First-principles data

reaction Ir(cyclo[CCH2CH2CHCHCH2CH2CH])(MeCp)* → Ir(MeCp)* + cyclo[CCH2CH2CHCHCH2CH2CH]* on Ir(111) precovered with 3.7 N per nm², 1.61 nm² cell
functional: optB88-vdW//rev-vdW-DF2
remark: the same calculation in rev-vdW-DF2 missed its lab check on clean surfaces' barriers; an adsorbate's ring lies on the surface, and has nearly left its metal; DFT didn't follow the whole path
activation energy from the adsorbed reactant: 1.86 eV

MoOCl3* dissociation to MoOCl2* + Cl* on CO/Mo(110) with 10.7 CO species/nm², 1.12 nm² cell
functional: optB88-vdW//rev-vdW-DF2
remark: the same calculation in rev-vdW-DF2 missed its lab check on clean surfaces' barriers; an adsorbed state may be short-lived; it may split as it lands; the saddle has no imaginary mode on a rigid slab; the top lies below the separated reactants or products
activation energy from the adsorbed reactant: -0.07 eV

I abstraction from adsorbed Al(N(CH3)2)2I, yielding Al(N(CH3)2)2* + I*, on the Al-terminated (110) surface of D023 ZrAl3
functional: r²SCAN+rVV10//rev-vdW-DF2
remark: the same calculation in rev-vdW-DF2 missed its lab check
activation energy from the adsorbed reactant: 0.36 eV
E_TS relative to the gas-phase reactant: -2.91 eV

SiF3N(CH3)2* → N(CH3)2* + SiF3* step on the Si-terminated ZrSi2(021) slab (bulk axes ordered c < a < b)
functional: r²SCAN+rVV10//rev-vdW-DF2
remark: the same calculation in rev-vdW-DF2 missed its lab check; DFT didn't follow the whole path
activation energy from the adsorbed reactant: 0.42 eV
E_TS relative to the gas-phase reactant: -0.11 eV

Pt–ring bond cleavage in adsorbed Pt(cyclo[CCHCHCHCH]) on Pt(111), giving Pt* and cyclo[CCHCHCHCH]*
functional: rev-vdW-DF2
remark: this method missed its lab check; an adsorbate's ring lies on the surface, and has nearly left its metal; the saddle has no imaginary mode on a rigid slab
activation energy from the adsorbed reactant: 0.96 eV

CCCC(CF2)O* → CCCC(CF)O* + F* step on a η2-CuAl(001) slab with Al/Cu termination, Miller indices referred to axes b < c < a
functional: optB88-vdW//rev-vdW-DF2
remark: the same calculation in rev-vdW-DF2 missed its lab check; the saddle has no imaginary mode on a rigid slab; the saddle is mainly another motion than the bond's breaking
activation energy from the adsorbed reactant: 0.23 eV

reaction WOF4* → WF4* + O* on Si-terminated tetragonal WSi2(112) precovered with 4.8 CH3 per nm², 1.24 nm² cell
functional: r²SCAN+rVV10//rev-vdW-DF2
remark: the same calculation in rev-vdW-DF2 missed its lab check on clean surfaces' barriers; the surface itself rearranges; the layer rearranges into a higher form than its reference, and a lower one may exist; a lower path may have been missed; DFT didn't follow the whole path
activation energy from the adsorbed reactant: 1.13 eV
E_TS relative to the gas-phase reactant: 0.73 eV

breakdown of Al(CH3)2Cl already adsorbed on Al/Ru-terminated RuAl(110) into Al(CH3)Cl* and CH3*
functional: RPBE//rev-vdW-DF2
remark: it probably has a faster way to split
activation energy from the adsorbed reactant: 0.12 eV
E_TS relative to the gas-phase reactant: -0.72 eV

the reaction SiCl3CH3* → CH3* + SiCl3* on Mo/Si-terminated tetragonal MoSi2(110)
functional: rev-vdW-DF2
remark: this method missed its lab check; DFT didn't follow the whole path
activation energy from the adsorbed reactant: 1.59 eV
E_TS relative to the gas-phase reactant: -0.12 eV

adsorbed AlCl3 → adsorbed AlCl2 + adsorbed Cl on Al/Ni-terminated NiAl(110) bearing 3.0 Me-amd ligands per nm², 1.64 nm² cell, Me-amd: N,N'-dimethylacetamidinate
functional: optB88-vdW//rev-vdW-DF2
remark: the same calculation in rev-vdW-DF2 missed its lab check on clean surfaces' barriers
activation energy from the adsorbed reactant: 0.19 eV

reaction NiCp(NO)* → Ni(cyclo[CCHCHCHCH])(NO)* + H* on Ni-terminated δ-Ni2Si(100) (axes b < a < c) precovered with 2.9 N(CH3)2 per nm², 1.05 nm² cell
functional: r²SCAN+rVV10//rev-vdW-DF2
remark: the same calculation in rev-vdW-DF2 missed its lab check on clean surfaces' barriers; the layer rearranges into a higher form than its reference, and a lower one may exist; an adsorbate's ring lies on the surface, and has nearly left its metal; the surface itself rearranges
activation energy from the adsorbed reactant: 1.08 eV

reaction Ti(CH3)2Cp2* → Ti(cyclo[CCHCHCHCH])(CH3)2(Cp)* + H* on Si/Ti-terminated Ti5Si3(0001)
functional: rev-vdW-DF2
remark: this method missed its lab check; the program warned about an electronic state; the barrier may be too low, as DFT didn't follow the whole path
activation energy from the adsorbed reactant: 0.46 eV
E_TS relative to the gas-phase reactant: -1.36 eV